Within DFT (r2SCAN), TiAl2 in Fm-3m is found to have a density of states within about 0.2 eV of the Fermi level of 0.642 states/eV per atom and a mean Fermi velocity of 4.608 10⁵ m/s.

Within DFT-PBEsol, In₅Sb₄Bi in Imm2 (-0.75% biaxial strain in the (001) plane) is found to have a volume of 35.1 Å³ per atom.